First-principles data

r2SCAN+U run on LiV3O6 (P1) finished: minimum vanadium–oxygen bond distance d_min = 1.77 angstrom, minimum lithium–oxygen bond distance d_min = 1.99 angstrom
r2SCAN meta-GGA run on Nb2WCo9 (P4/mmm) finished: Co–Co nearest-neighbor distance = 2.51 angstrom, minimum tungsten–cobalt bond distance d_min = 2.51 angstrom, minimum niobium–cobalt bond distance d_min = 2.55 angstrom
r2SCAN meta-GGA run on monoclinic HgAt2O6 (P2_1) finished: minimum astatine–oxygen bond distance d_min = 1.95 angstrom, minimum mercury–oxygen bond distance d_min = 2.19 angstrom
r2SCAN meta-GGA run on trigonal TlY(SO4)2 (P-3m1) finished: minimum sulfur–oxygen bond distance d_min = 1.45 angstrom, minimum yttrium–oxygen bond distance d_min = 2.22 angstrom, minimum thallium–oxygen bond distance d_min = 3.17 angstrom
r2SCAN+rVV10 run on rhombohedral Ag4GeSb3Te8 (R-3m) finished: minimum silver–tellurium bond distance d_min = 2.95 angstrom, minimum germanium–tellurium bond distance d_min = 3.00 angstrom, minimum antimony–tellurium bond distance d_min = 3.06 angstrom
r2SCAN meta-GGA run on trigonal RbV2AsO8 (P-3) finished: minimum vanadium–oxygen bond distance d_min = 1.61 angstrom, minimum arsenic–oxygen bond distance d_min = 1.82 angstrom, minimum rubidium–oxygen bond distance d_min = 3.05 angstrom
r2SCAN meta-GGA run on monoclinic Hf2TaNbC4 (P2/m) finished: minimum tantalum–carbon bond distance d_min = 2.24 angstrom, minimum niobium–carbon bond distance d_min = 2.25 angstrom, minimum hafnium–carbon bond distance d_min = 2.29 angstrom
r2SCAN meta-GGA run on rhombohedral RbTcF6 (R-3m) finished: minimum technetium–fluorine bond distance d_min = 1.88 angstrom, minimum rubidium–fluorine bond distance d_min = 2.94 angstrom